Simulation summary

At the r2SCAN+rVV10 level, P-4m2 Si3Ge(110) [diamond structure (100)] on I-42d ZnGeAs2(100), fit 2 shows a shortest interatomic distance across the interface of 2.33 Å.
According to r2SCAN with HSE06 band edges, the largely disordered LuZn/alumina interface (remark: a learned potential made the glass; doubtful) has a Schottky barrier height for holes of 5.018 eV.
At the r2SCAN+rVV10 level, R-3m YOF(0001) on monolayer MoSe2 (remark: this method missed its lab check) shows a static relative permittivity of the film normal to the interface of 11.3.
According to a dielectric-dependent hybrid with spin–orbit coupling, Ba0.5Ca0.5TiO3/KTaO3 on KTaO3(001) has a VBO (Ba0.5Ca0.5TiO3 relative to KTaO3) of 0.306 eV, a computed Eg(Ba0.5Ca0.5TiO3) of 3.302 eV and a computed Eg(KTaO3) of 3.775 eV.
At the r2SCAN+rVV10 level, palladium(111) on a SrGeTeO6(0001) substrate shows a shortest interatomic distance across the interface of 2.88 Å and an interface dipole potential of 1.19 eV.
At the r2SCAN+rVV10 with HSE06 band edges level, Cc Ga2Se3(010) on Fm-3m PbSe(110) shows a VBO (Ga2Se3 relative to PbSe) of -0.21 eV.
According to r2SCAN+rVV10, platinum(001) on top of zinc fluoride (110) (remark: this method failed a lab check: a work of adhesion's change between two substrates) has an interface separation energy of 0.69 J/m², a W_adh (upper limit 2 × metal surface energy) of 0.69 J/m² and a wetting angle of 137 degrees.
According to r2SCAN+rVV10, lutetium(0001) on an indium monoselenide (0001) (P-6m2) substrate (remark: this method failed a lab check: work of separation) has a work of separation per unit area of 2.19 J/m².
According to r2SCAN+rVV10, Pnma Sr2Sn(001) on I41/amd TiO2(112) has a work of separation per unit area of 1.10 J/m², a shortest interatomic distance across the interface of 2.37 Å and an interface dipole potential of -2.65 eV.
According to r2SCAN+rVV10 with HSE06 band edges, the Nb3B4(001)/indium phosphide (110) interface (remark: this method failed a lab check: a barrier's change between two metals on one substrate) has a Schottky barrier height for electrons of 0.59 eV and a Schottky barrier height for holes of 0.79 eV.
According to DFT-r2SCAN, dinickel phosphide/gallium nitride (000-1) has a specific interface energy γi of 1.06 J/m².
At the r2SCAN with HSE06 band edges level, the Sr3Sn/silica interface (remark: a learned potential made the glass; doubtful) shows a Schottky barrier height for holes of 6.452 eV.
At the r2SCAN+rVV10 with HSE06 band edges level, a boron subphosphide (0001)/hexagonal molybdenum ditelluride (0001) junction shows a VBO (B6P relative to MoTe2) of -1.79 eV and a CBO (B6P relative to MoTe2) of 0.20 eV.
At the HSE06 with spin–orbit coupling level, In0.0625Al0.5625Ga0.375As/GaAs on GaAs(001) shows a CBO (GaAs relative to In0.0625Al0.5625Ga0.375As) of -0.317 eV, a VBO (In0.0625Al0.5625Ga0.375As relative to GaAs) of -0.294 eV, a computed Eg(In0.0625Al0.5625Ga0.375As) of 1.915 eV and a computed Eg(GaAs) of 1.304 eV.
According to r2SCAN+rVV10 with HSE06 band edges, the Co2FeAl(110)/tetragonal barium titanate (110) interface (remark: this method failed a lab check: a barrier's change between two metals on one substrate) has a Schottky barrier height for electrons of 0.08 eV and a Schottky barrier height for holes of 3.20 eV.
According to r2SCAN+rVV10, barium tungstate (001) on an indium phosphide (100) substrate has a work of separation per unit area of 0.81 J/m², a shortest interatomic distance across the interface of 2.37 Å and an interface dipole potential of -0.88 eV.